First-principles data

formula & symmetry & theory & result \\
\hline
hexagonal CsGaGeO$_4$ & #173 & r2SCAN + SOC & spin splitting of the valence band 10 meV; spin-splitting energy ΔE (CB) 0.00 meV \\
In2Te3 & Cm & r2SCAN + SOC & spin splitting of the valence band 120 meV; spin-splitting energy ΔE (CB) 24 meV; spin-splitting parameter α of the conduction band 0.58 eV Å \\
triclinic S$_4$Br$_2$O$_{15}$ & #1 & r2SCAN + SOC & spin splitting of the valence band 4 meV; spin-splitting energy ΔE (CB) 4 meV \\
C3H5NO2SZn & P212121 & r2SCAN + SOC & spin splitting of the valence band 0.00 meV; spin-splitting energy ΔE (CB) 2 meV \\
Cs2InSb & Amm2 & r2SCAN + SOC & spin splitting of the valence band 130 meV; spin-splitting energy ΔE (CB) 62 meV \\
KNbO(SeO3)2 & Cmc21 & r2SCAN + SOC & spin splitting of the valence band 0.00 meV; spin-splitting energy ΔE (CB) 0.00 meV \\
monoclinic C$_7$H$_5$CuN$_6$S & #14 & r2SCAN + SOC & spin splitting of the valence band 0.00 meV; valence-band spin-splitting coefficient α 0.00 eV Å; spin-splitting energy ΔE (CB) 0.00 meV; spin-splitting parameter α of the conduction band 0.00 eV Å \\
orthorhombic RbTlSe$_3$ & #36 & r2SCAN + SOC & spin splitting of the valence band 10 meV; valence-band spin-splitting coefficient α 0.18 eV Å; spin-splitting energy ΔE (CB) 19 meV \\
RbLiInBr3 & P21/m & r2SCAN + SOC & spin splitting of the valence band 0.00 meV; valence-band spin-splitting coefficient α 0.00 eV Å; spin-splitting energy ΔE (CB) 0.00 meV; spin-splitting parameter α of the conduction band 0.00 eV Å \\
monoclinic C$_4$H$_4$Al$_2$Br$_6$N$_2$ & #14 & r2SCAN + SOC & spin splitting of the valence band 0.00 meV; valence-band spin-splitting coefficient α 0.00 eV Å; spin-splitting energy ΔE (CB) 0.00 meV; spin-splitting parameter α of the conduction band 0.00 eV Å \\
monoclinic NaMgHgF$_5$ & #15 & r2SCAN + SOC & spin splitting of the valence band 0.00 meV; valence-band spin-splitting coefficient α 0.00 eV Å; spin-splitting energy ΔE (CB) 0.00 meV; spin-splitting parameter α of the conduction band 0.00 eV Å \\
C16H13NO3S2 & P21 & r2SCAN + SOC & spin splitting of the valence band 0.00 meV; spin-splitting energy ΔE (CB) 0.00 meV \\
trigonal SrYInCl$_6$ & #163 & r2SCAN + SOC & spin splitting of the valence band 0.00 meV; valence-band spin-splitting coefficient α 0.00 eV Å; spin-splitting energy ΔE (CB) 0.00 meV; spin-splitting parameter α of the conduction band 0.00 eV Å \\
orthorhombic ordered NaGe$_{0.5}$Si$_{0.5}$S$_2$ & #31 & r2SCAN + SOC & spin splitting of the valence band 1 meV; spin-splitting energy ΔE (CB) 0.00 meV \\
tetragonal Na$_2$CuPS$_4$ & #82 & r2SCAN + SOC & spin splitting of the valence band 0.00 meV; spin-splitting energy ΔE (CB) 8 meV \\
trigonal Ta$_3$SeI$_3$Br$_4$ & #156 & r2SCAN + SOC & spin splitting of the valence band 34 meV; spin-splitting energy ΔE (CB) 16 meV; spin-splitting parameter α of the conduction band 0.11 eV Å \\
tetragonal RbNaSe & #129 & r2SCAN + SOC & spin splitting of the valence band 0.00 meV; valence-band spin-splitting coefficient α 0.00 eV Å; spin-splitting energy ΔE (CB) 0.00 meV; spin-splitting parameter α of the conduction band 0.00 eV Å \\
triclinic Cs$_2$Mg(H$_2$P$_2$O$_7$)$_2$·2H$_2$O & #2 & r2SCAN + SOC & spin splitting of the valence band 0.00 meV; valence-band spin-splitting coefficient α 0.00 eV Å; spin-splitting energy ΔE (CB) 0.00 meV; spin-splitting parameter α of the conduction band 0.00 eV Å \\
orthorhombic Sr$_2$SnS$_5$ & #18 & r2SCAN + SOC & spin splitting of the valence band 1 meV; spin-splitting energy ΔE (CB) 0.00 meV \\
C14H16O4S & P-1 & r2SCAN + SOC & spin splitting of the valence band 0.00 meV; valence-band spin-splitting coefficient α 0.00 eV Å; spin-splitting energy ΔE (CB) 0.00 meV; spin-splitting parameter α of the conduction band 0.00 eV Å \\
monoclinic barium pentafluoroaluminate (BaAlF$_5$) & #15 & r2SCAN + SOC & spin splitting of the valence band 0.00 meV; valence-band spin-splitting coefficient α 0.00 eV Å; spin-splitting energy ΔE (CB) 0.00 meV; spin-splitting parameter α of the conduction band 0.00 eV Å \\
monoclinic C$_{10}$H$_{14}$Cl$_4$ & #4 & r2SCAN + SOC & spin splitting of the valence band 0.00 meV; spin-splitting energy ΔE (CB) 0.00 meV \\
BaPd2P3 & P21/c & r2SCAN + SOC & spin splitting of the valence band 0.00 meV; valence-band spin-splitting coefficient α 0.00 eV Å; spin-splitting energy ΔE (CB) 0.00 meV; spin-splitting parameter α of the conduction band 0.00 eV Å \\
tetragonal TiSnO$_3$ & #87 & r2SCAN + SOC & spin splitting of the valence band 0.00 meV; valence-band spin-splitting coefficient α 0.00 eV Å; spin-splitting energy ΔE (CB) 0.00 meV; spin-splitting parameter α of the conduction band 0.00 eV Å \\